We ran r²SCAN on Co2SeS3 (space group P2_12_12_1) and found that its volume is 15.0 Å³ per atom. When a dilute Sb impurity in Ni11Ir24Sb (space group Pmmm) is calculated with r²SCAN (remark: with the Sb on Ir), the heat of solution of the dopant is 0.52 eV, the heat of solution of the dopant at saturation is 1.17 eV, the change of volume by one atom of the dopant is 5.1 Å³ and the binding energy of the dopant with a vacancy is 0.28 eV. When ScFeOs2Al2 (space group P-3m1) is calculated with r²SCAN, the density is 10.30 g/cm³, the energy above competing phases is 144 meV/atom, the cohesive energy is 5.71 eV/atom and the states at Fermi level is 0.28 per eV per atom. We ran r²SCAN on RhAuGa3 (space group P3m1) and found that its bulk modulus is 126 GPa. We ran r²SCAN on GeNb2O7 (space group C2) and found that its magnetic moment is 0.00 μB per atom. We ran r²SCAN on RuOsSi2 (space group P2_1) and found that its bulk modulus is 224 GPa. We ran a learned potential, on slabs that it relaxed and DFT didn't on Ti5C3N (space group R3m) and found that its mean surface energy of the equilibrium shape, from slabs that a learned potential relaxed and DFT didn't is 2.10 J/m², its share of the equilibrium shape on its main form of face, from slabs that a learned potential relaxed and DFT didn't is 76 %, its flatness of the equilibrium shape, from slabs that a learned potential relaxed and DFT didn't is 1.15, its elongation of the equilibrium shape, from slabs that a learned potential relaxed and DFT didn't is 1 and its sphericity of the equilibrium shape, from slabs that a learned potential relaxed and DFT didn't is 0.84. We ran r2SCAN+rVV10 on CaAg2SiSe4 (space group I222) and found that its density is 5.23 g/cm³, its energy above competing phases is 42 meV/atom and its cohesive energy is 3.81 eV/atom. When the (010) surface of Ta3WSi2 (space group Fmm2) is calculated with r²SCAN, the surface energy is 2.91 J/m². When RaBaWO5 (space group C2/m) is calculated with HSE, the computed band gap is 4.32 eV. We ran the study of a defect (r2SCAN, against HSE06's band edges, with one trapped carrier's self-interaction removed) on a Na_Ca center in CaLaHgAuO4 (space group P2/m) and found that its defect's formation energy in mid-gap, under the growth that favours it is 0.28 eV. We ran r2SCAN+U on the (10-13) surface of Mg2Mo3O8 (space group P63mc) (remark: may be polar) and found that its surface energy is 1.45 J/m².